Calculated properties

We ran vdW-DF2 on cubic LiGa [Fd3̄m] (-2% (001) biaxial strain) and found that its minimum optical phonon frequency ω_min at the Γ point (imaginary modes negative) is 147.6 cm^-1. When Ta2RuN3 [P-62m] is calculated with DFT (PBEsol), the minimum optical phonon frequency ω_min at the Γ point (imaginary modes negative) is 68.00 cm^-1.